Calculated properties

| Compound | Symmetry | System | Method | Remark | Result |
|---|---|---|---|---|---|
| clean CoSi2(111) surface with Si–Co–Si trilayer termination | - | Si atom (bonded to 3 H and N) of intact adsorbed SiH3(NEt2), adsorption density 0.91 nm⁻² | r2SCAN ΔSCF on r2SCAN+rVV10 geometries | not checked against measurements; at best metastable, as a reacted form is lower | core-level Si 2p3/2 binding-energy shift (relative to Si bonded to 3 H and N in gaseous SiH3(NEt2), after adding the adsorbate-free surface's work function) -0.10 eV; initial-state part of the Si 2p3/2 shift (relative to Si bonded to 3 H and N in gaseous SiH3(NEt2), after adding the adsorbate-free surface's work function) 1.99 eV; final-state (screening) part of the Si 2p3/2 shift (relative to Si bonded to 3 H and N in gaseous SiH3(NEt2), after adding the adsorbate-free surface's work function) -2.09 eV |
| entrance-channel complex of the gas-phase NbCl5 + HCOOH → Nb(HCOO)Cl4 + HCl protolysis | - | spin singlet | PW6B95-D3(BJ)//ωB97X-D3(BJ) | not checked against measurements | enthalpy minus the summed enthalpies of the isolated reactants, all at 298 K -72.0 kJ/mol |
| non-crystalline In-Zn oxide of metal composition In:Zn = 1:2 | - | Zn atom (neighbours O at 1.88, 1.90 and 1.90 Å; nearest metal Zn at 2.83 Å; 2.55 Å from the defect) at an O vacancy (charge +2; the missing O was bonded to 3 In and 1 Zn; nearest metals In at 2.3 Å, Zn at 2.5 Å, In at 2.7 Å, In at 3.2 Å and In at 3.3 Å) | HSE06 ΔSCF on r2SCAN geometries | not checked against measurements; a learned potential made the glass; without the cell's charged background, about 0.2 eV higher per unit of positive charge | Zn 2p chemical shift in binding energy, referenced to the average of all Zn sites in the defect-free film 0.60 eV |
| HfSiO4 on Si(001) | - | Si atom (bonded to 4 O at 1.60 to 1.64 Å; 5.9 Å into the amorphous HfSiO4 from the interface) in a stack | r2SCAN ΔSCF on HSE06 geometries | atoms' shifts narrowly missed their lab check; one small model of the interface; the frozen core made Si's shifts 12% too large in test molecules; includes this model's interface dipole | Si 2p BE shift (reference: mean Si⁰ peak position inside the Si layer) 3.47 eV |
| gas-phase ion-pair formation e⁻ + IrMe(CO) → IrMe⁻ + CO⁺ + e⁻ | - | - | CCSD(T)//ωB97X-D3(BJ) | not checked against measurements | minimum energy thermochemically required for the reaction at 0 K 15.02 eV |
| gas-phase reaction P(OH)3 → P(OH)2 + OH | - | - | ωB97M(2)//PBE0-D3(BJ) | not checked against measurements | bond-breaking enthalpy at 298 K 444.5 kJ/mol |
| alpha-quartz SiO2 | P3221 | interstitial Si, net spin 0 μB at charge +4 and 1 μB at charge +3, in a metastable form at charge +4 | DD-r2SCAN | one charge is never the lowest (negative U); an unsure charge correction; such values missed their lab check | E_rel (q = +4, from the q = +3 geometry) 3.46 eV; E_rel (q = +3, from the q = +4 geometry) 3.12 eV |
| gas-phase oxygen transfer Ru(PhEt) + N2O → RuO(PhEt) + N2 | - | PhEt: ethylbenzene | ωB97M-V//ωB97X-D3(BJ) (ωB97X-V for some structures) | this method missed its lab check on transition metals' reaction enthalpies | reaction enthalpy ΔHr (298 K) -338.8 kJ/mol; ΔGr at 1 bar and 100 °C -333.6 kJ/mol; ΔGr at 1 bar and 200 °C -331.9 kJ/mol; ΔGr at 1 bar and 300 °C -330.2 kJ/mol; ΔGr at 1 bar and 400 °C -328.5 kJ/mol |
| N on O's site in amorphous In-Ga-Zn oxide (In:Ga:Zn = 5:1:6) | - | mean over sites | HSE06 (relaxed in HSE06) | a learned potential made the glass; not checked against measurements, and a related check on crystals missed | ΔE for filling V_O with ½N2 (q = 0 → -1, EF = E_CBM, negative if favorable) 1.23 eV; ΔE for filling V_O with ½N2 (q = +2 → -1, EF = E_CBM, negative if favorable) 1.31 eV |
| dimer-reconstructed Si(100)-(2×1) surface with each dimer atom capped by one Cl | - | etch step (*Si)SiCl3 + Cl(g) → *Si• + SiCl4(g) (Cl• breaking the last Si-Si back bond; once the site has reacted with 2 Cl2), 1.18 nm^2 surface supercell | RPBE//r2SCAN+rVV10 | r2SCAN+rVV10 missed its lab check on barriers; includes the strain of a crowded layer; its electronic state is in doubt; semilocal DFT tends to lower or remove radicals' barriers | ETS − E_products(ads) 6.09 eV |
| β-trisilicon tetranitride | P63/m, hexagonal | Mg_Si | DD-RSH-CAM | - | zero-phonon line (ZPL) for electron capture at q = -1 4.71 eV; Franck–Condon shift for electron capture at charge -1 1.03 eV; ⟨ħω⟩ (e⁻ capture, initial q = -1) 93 meV; lower bound to the Huang-Rhys S factor for electron capture at a centre in charge state -1 11.1; classical energy barrier to non-radiative electron capture by the defect in charge state -1 3.29 eV; emission peak energy for radiative electron capture in charge state -1 3.68 eV |
| zinc-blende gallium monophosphide | F-43m, cubic | vanadium substitutional on gallium, neutral defect with 2 unpaired electrons | DFT (r2SCAN) | - | V–P interatomic distance (4 closest P neighbours) 2.37 Å; longitudinal force constant ΦL(V–P) for the 4 P atoms nearest to V 7.7 eV/Å² |
| amorphous InGaZnO4 (cooled at 270 K/ps) | - | O atom (bonded to 3 Ga; 2.93 Å from the defect) at an O vacancy (charge +2; the missing O was bonded to 1 Ga and 2 Zn; nearest metals Zn at 2.2 Å, Zn at 2.4 Å, Ga at 2.5 Å, Ga at 2.7 Å and Ga at 2.7 Å) | DFT (r2SCAN) | such values missed their lab check; a learned potential made the glass; includes a lasting rearrangement of the glass | oxygen-17 quadrupolar coupling C_Q 6.51 MHz; ηQ 0.68 |
| In-Ga-Zn oxide (amorphous, 1:2:1 metal atomic ratio) | - | O atom (bonded to 2 In and 1 Ga; 2.99 Å from the defect) at an O vacancy holding one H (charge +1; as H on metal; the missing O was bonded to 2 In and 1 Ga; nearest metals In at 2.0 Å, In at 2.1 Å, Ga at 3.0 Å, In at 3.3 Å and Zn at 3.3 Å) | DFT (r2SCAN) | not checked against measurements; a learned potential made the glass; without the cell's charged background, about 0.2 eV higher per unit of positive charge; with the core hole its sign may differ | O 1s binding energy shift without final-state effects, relative to the O average in the defect-free film -0.21 eV; defect-induced initial-state shift in the O 1s binding energy of the same atom 0.16 eV |
| an interstitial N2 molecule in amorphous In-Ga-Zn oxide (In:Ga:Zn = 10:1:1) | - | charge 0, as an N2 molecule, with N bonded to In at 2.64 Å, and N bonded to In at 2.47 Å | DFT (r2SCAN) | a learned potential made the glass | internuclear separation of the bonded N–N pair 1.096 Å; highest defect-mode frequency in the harmonic, fixed-host approximation 2359 cm^-1; mean q_Bader of that N -0.06 e |
| bare Mo(110) surface | - | reaction Et* + H* → C2H6 (ligand's removal by adsorbed hydrogen; following C2H6 → Et* + H*), periodic surface cell, 1.12 nm² | r2SCAN+rVV10 | - | d(H–C) at the TS (bond formed) 1.51 Å; length of the shortest of 3 scissile H–Mo bonds in the TS geometry 1.97 Å; TS bond length r(H–Mo), longest of 3 bonds broken in the reaction 3.76 Å; length of the shortest of 4 scissile C–Mo bonds in the TS geometry 2.56 Å; TS bond length r(C–Mo), longest of 4 bonds broken in the reaction 3.54 Å; νi(TS), lower bound 944 cm^-1 |
| vacancy-compensated Al-doped Pca2₁ Hf0.5Zr0.5O2, Al on 6.25% of cation sites and vacancies on 1.56% of O sites | - | coherent with the (111) plane of the polar phase at -1% biaxial strain, in its own most stable orientation, one SQS supercell (Hf15Zr15Al2O63) | r2SCAN+rVV10 | - | Bader charge of Al (average) 2.59 e; Bader charge of Hf (average) 2.73 e; Bader charge of Zr (average) 2.69 e; Bader charge of O (average) -1.37 e |
| In-Ga-Zn oxide (amorphous, 2:2:1 metal atomic ratio) | - | In atom (neighbours O at 2.07, 2.08, 2.09, 2.20 and 2.23 Å; nearest metal Ga at 2.95 Å; 3.64 Å from the defect) at interstitial H (charge +1; as a hydroxyl; nearest metals In at 2.4 Å, In at 2.6 Å, Ga at 2.7 Å, In at 3.1 Å and In at 3.3 Å) | DFT (r2SCAN) | such values missed their lab check, which had only other elements; a learned potential made the glass; includes a lasting rearrangement of the glass | ¹¹⁵In C_Q 188 MHz; ηQ 0.74 |
| bare W(110) surface | - | reaction HCOOH → O2CH* + H* (by O-H scission), surface cell area 1.13 nm², p = 10 Pa | transition-state theory on optB88-vdW//r2SCAN+rVV10 | r2SCAN+rVV10 missed its lab check on sticking probabilities; with estimated vibrations | log10 of the site-normalized net reaction rate in s⁻¹ at 150 °C, with competing channels neglected 4.5; log10 of the site-normalized net reaction rate in s⁻¹ at 250 °C, with competing channels neglected 4.5; log10 of the site-normalized net reaction rate in s⁻¹ at 350 °C, with competing channels neglected 4.5; log10 of the site-normalized net reaction rate in s⁻¹ at 450 °C, with competing channels neglected 4.5 |
| clean, flat face-centered cubic Ir(100) surface | - | 118 Å² surface supercell | PBEsol + Boltzmann transport | the same calculation in r2SCAN missed its lab check | 1 - p (0 for a specular surface) 0.263; resistivity size-effect coefficient per surface, Δρ × t, thick-film limit 1.93 μΩ cm nm; diffuse scattering fraction 1 - p before relaxation (0 for specular scattering) 0.283; (ρ_film − ρ0)·t/2 for a thick film with two identical, totally diffuse surfaces 7.34 μΩ cm nm |
| non-crystalline Ga-Zn oxide of metal composition Ga:Zn = 5:1 | - | O atom (bonded to 3 Ga at 1.84 to 2.07 Å), melt-quench model no. 2, without defects | LAK on r2SCAN geometries | such values missed their lab check; a learned potential made the glass | oxygen-17 quadrupolar coupling C_Q 5.14 MHz |
| second intermediate in the aqueous cleavage of the Si-O bond of Si(OH)3-OAs(OH)2 (a cluster model of arsenic-doped oxide) by water (helped by H3PO4) | - | 3 further explicit waters, etchant at 1 mol/L, associative path; at this point: adduct | ωB97M-V/SMD//B3LYP-D4 | - | Si-O Wiberg bond order (bond to the leaving group) 0.41; net atomic charge of the silicon centre from intrinsic atomic orbitals 1.88 e; IAO charge on the leaving O -0.78 e |
| intermetallic Zr9Ni11 | I4/m, tetragonal | r²SCAN geometry | LAK | - | (ρ₀λ)_a, constant mean free path 26.3 ×10⁻¹⁶ Ω m²; product of bulk resistivity and electron mean free path for current along c, with constant mean free path 25.5 ×10⁻¹⁶ Ω m²; ρλ product (constant mean free path, from the direction-averaged conductivity) 26.1 ×10⁻¹⁶ Ω m² |
| fourth transition state in the aqueous cleavage of the Si-O bond of Si(OH)2-O in the ring Si(OH)2O(SiH2O)4 (a cluster model of SiO2) by water | - | 3 further explicit waters, in pure water, associative path; at this point: Si-O breaks | B3LYP-D4/C-PCM | - | d(Si–O) for the bond to the leaving group 2.218 Å; modulus of the imaginary frequency ωi 123 cm^-1 |
| net deposition reaction MoCl5 (g) + 13⁄12 Si3H8 (g) -> MoSi2 (s) + 5⁄4 SiCl4 (g) + 13⁄3 H2 (g) | - | - | optB88-vdW//rev-vdW-DF2 | this method missed its lab check, putting depositions too far uphill | ΔE_elec of reaction -4.64 eV; thermodynamic driving force as ΔG of reaction at 200 °C, each gas at 1 bar -6.18 eV; thermodynamic driving force as ΔG of reaction at 300 °C, each gas at 1 bar -6.46 eV; thermodynamic driving force as ΔG of reaction at 400 °C, each gas at 1 bar -6.75 eV |
| monoclinic gallium sesquioxide | - | C_O, O site surrounded by 3 Ga atoms averaging 1.91 Å away, m_tot(q = +3) = 1 μB, m_tot(q = +2) = 0 μB, q = +3 not in its ground-state configuration | hybrid DFT (HSE06) | it has rearranged away from the named sites; one charge is never the lowest (negative U) | transition level ε(2+/3+) measured from the VBM 1.64 eV; transition level ε(2+/3+) measured down from the CBM 2.57 eV |
| non-crystalline In-Zn oxide of metal composition In:Zn = 1:3 | - | O atom (of a hydroxyl; neighbours Zn at 2.01 Å (which has 4 O), Zn at 2.23 Å (4 O), Zn at 2.32 Å (4 O), In at 2.47 Å (6 O); H at 0.989 Å; 0.99 Å from the defect) at an O vacancy holding two H (charge +2; as one H on metal and a hydroxyl; the missing O was bonded to 2 In and 2 Zn; nearest metals Zn at 1.8 Å, Zn at 2.3 Å, In at 2.5 Å, In at 2.6 Å and Zn at 2.8 Å) | DFT (r2SCAN) | not checked against measurements; a learned potential made the glass; without the cell's charged background, about 0.2 eV higher per unit of positive charge; with the core hole its sign may differ | O 1s binding energy shift without final-state effects, relative to the O average in the defect-free film 1.00 eV; defect-induced initial-state shift in the O 1s binding energy of the same atom 1.09 eV |
| atomic Cl on the Si-terminated C54-TiSi2(111) surface | - | axes a < b < c, 1.5 Cl atoms/nm², most stable site | rev-vdW-DF2 | the clean surface is partly reconstructed | wavenumber ν̃ of the lowest of three localised chlorine vibrations in a static lattice 93 cm^-1; middle of three vibrational eigenfrequencies with only the Cl atom free to move 112 cm^-1; frequency ν of the stiffest of the three localized Cl modes with the host held fixed 224 cm^-1 |
| third transition state in the aqueous cleavage of the Si-Si bond of SiH3-SiH3 (a cluster model of silicon) by OH⁻ with N(CH3)4⁺ | - | 3 further explicit waters, etchant at 1 mol/L, its parts already together, associative path; at this point: H transfer | B3LYP-D4/C-PCM | - | internuclear distance of the scissile Si–Si bond to the leaving group 4.083 Å; modulus of the imaginary frequency ωi 742 cm^-1 |
| SiH3-covered Si-terminated tetragonal WSi2(112) | - | cell cross-section 1.24 nm^2 | rev-vdW-DF2 | the surface itself rearranges | φ (coverage 8.0 nm⁻²) 4.88 eV; q_Bader per adsorbate (average, 8.0 nm⁻²) -0.03 e |
| surface reaction AlH(ads) → Al(ads) + H(ads) on Rh(111) | - | - | RPBE//rev-vdW-DF2 | an earlier saddle may be higher | intrinsic activation energy of the surface step, from the adsorbed reactant 0.25 eV |
| N on O's site in amorphous In-Ga-Zn oxide (In:Ga:Zn = 3:2:1) | - | at an O site originally bonded to Ga at 1.98 Å, Ga at 2.11 Å, In at 2.12 Å, In at 2.19 Å | DD-PBE0 | a learned potential made the glass; not checked against measurements, and a related check on crystals missed; one site in one model | transition level ε(−/+) measured down from the CBM 1.45 eV; transition level ε(−/+) measured from the VBM 1.81 eV |